Computed values

r²SCAN+rVV10 gives zincblende GaN with 8.33% of the cations replaced by Be and 8.33% of the anions by O (zero external stress, random alloy modelled by one Ga44Be4N44O4 SQS) (remark: the same calculation in HSE06 missed its lab check) a computed bandgap energy (counting any defect levels) of 2.31 eV.
r²SCAN predicts that lanthanum-doped wurtzite AlN (8.33% of cation sites) ((0001) layer biaxially strained by -3%, one Al44La4N48 quasirandom cell, no configurational averaging) (remark: the same calculation in HSE06 missed its lab check) has a computed bandgap energy (counting any defect levels) of 3.47 eV.
HSE06 on r²SCAN+rVV10 geometries gives HfO2 in the tetragonal P42/nmc phase with 12.5% cerium substitution on the cation sublattice (+2% biaxial strain relative to the polar phase's (111) plane, lowest-energy orientation for this phase, one Hf28Ce4O64 SQS cell) (remark: not checked against measurements; the tetragonal cell is distorted, and is tetragonal only on average) a computed bandgap energy (counting any defect levels) of 3.80 eV.
r²SCAN+rVV10 gives cation-codoped polar orthorhombic Hf0.5Zr0.5O2 containing Lu (3.12% of cation sites) and Ta (3.12% of cation sites) (zero external stress, random alloy modelled by one Hf15Zr15LuTaO64 SQS) (remark: not checked against measurements) a computed bandgap energy (counting any defect levels) of 4.19 eV.
HSE06 on r²SCAN+rVV10 geometries predicts that magnesium-doped wurtzite ZnO (50% of cation sites) ((0001) thin film, +3% epitaxial strain, one Zn24Mg24O48 SQS supercell, lowest unconstrained path found for ferroelectric switching of 48 f.u.) has a computed bandgap energy (at the transition state) of 3.76 eV.
HSE06 on r²SCAN+rVV10 geometries gives gallium-doped wurtzite AlN (83.3% of cation sites) (unstressed, one Ga40Al8N48 SQS, uniform polarity inversion across the flat-layer hexagonal state) a computed bandgap energy (at the transition state) of 3.01 eV.
r²SCAN+rVV10 predicts that wurtzite AlN alloyed with In at 25% of cation sites, with In filling contiguous (0001) planes in turn (Al36In12N48 cell at its equilibrium lattice parameters) (remark: the same calculation in HSE06 missed its lab check) has a computed bandgap energy (counting any defect levels) of 1.84 eV.
GGA-PBEsol gives layered hexagonal phase of ZnO with a calcium cation fraction of 33.3%, constrained to stay flat (zero external stress, random alloy modelled by one Zn32Ca16O48 SQS) (remark: the same calculation in HSE06 missed its lab check) a computed bandgap energy (counting any defect levels) of 1.58 eV.
GGA-PBEsol gives the antipolar Pbca phase of ZrO2 with Lu and Nb substituted on 6.25% and 6.25% of the cation sites, respectively (zero external stress, random alloy modelled by one Zr28Lu2Nb2O64 SQS) (remark: not checked against measurements) a computed bandgap energy (counting any defect levels) of 3.17 eV.
HSE06 on r²SCAN+rVV10 geometries gives polar orthorhombic HfO2 (space group 29) with cation-site Sc at 6.25% and compensating O vacancies on 1.56% of the O sublattice ((111) layer biaxially strained by -1%, one Hf30Sc2O63 quasirandom cell, no configurational averaging) (remark: not checked against measurements) a computed bandgap energy (counting any defect levels) of 5.03 eV.
HSE06 on r²SCAN+rVV10 geometries predicts that polar orthorhombic (Pca21) Hf0.5Zr0.5O2 with Y on 12.5% of the cation sites, Ce on 6.25% of the cation sites and compensating vacancies on 3.12% of the O sites (stress-free, one quasi-random Hf13Zr13Y4Ce2O62 cell, uniform polarization reversal with oxygen crossing the cation planes, through Pbcm) (remark: the polar phase is strongly distorted; a more distorted form of the stress-free polar phase is lower) has a computed bandgap energy (at the transition state) of 3.71 eV.
r²SCAN+rVV10 gives polar orthorhombic (Pca21) HfO2 ((101) film, biaxial in-plane strain of -3%) (remark: not checked against measurements) a computed bandgap energy of 4.97 eV.
HSE06 on r²SCAN+rVV10 geometries gives (Zn, Ta)-codoped w-AlN with Zn on 33.3% and Ta on 16.7% of cation sites (zero external stress, random alloy modelled by one Al24Zn16Ta8N48 SQS) (remark: this method missed its lab check) a computed bandgap energy (counting any defect levels) of 2.24 eV.
HSE06 on r²SCAN+rVV10 geometries predicts that magnesium and silicon co-doped GaN, hexagonal BN-like polymorph with planarity enforced, 16.7% and 16.7% of cation sites respectively (zero external stress, random alloy modelled by one Ga32Mg8Si8N48 SQS) (remark: this method missed its lab check) has a computed bandgap energy (counting any defect levels) of 2.80 eV.
HSE06 on r²SCAN+rVV10 geometries predicts that polar orthorhombic HfO2 (space group 29) with cation-site Ca at 3.12% and compensating O vacancies on 1.56% of the O sublattice (zero stress, single Hf31CaO63 SQS, lowest-energy unconstrained switching path found, 32 f.u. reversed) has a computed bandgap energy (at the transition state) of 5.35 eV.
HSE06 on r²SCAN+rVV10 geometries predicts that non-polar orthorhombic Hf0.5Zr0.5O2 (space group Pbcn) co-doped with 12.5 cat.% Sc and 12.5 cat.% Nb (zero external stress, random alloy modelled by one Hf12Zr12Sc4Nb4O64 SQS) (remark: not checked against measurements) has a computed bandgap energy (counting any defect levels) of 5.14 eV.